DFT results

Formula	Case	Theory	Remark	Effective correlation energy U_eff at charge state +1 [eV]	Effective correlation energy U_eff at charge state 0 [eV]	Effective correlation energy U_eff at charge state -1 [eV]
silicon substituted for carbon near the interface of SiO2 with the (11-20) face of 4H-SiC	0.5 Å into the 4H-SiC from interface 1, at a site bonded to 4 Si	TASK	one site in one model; includes a wider rearrangement of the stack; involves a charge that breaks a bond of the interface's own; the same calculation in HSE06 missed its lab check	1.94	0.43	0.74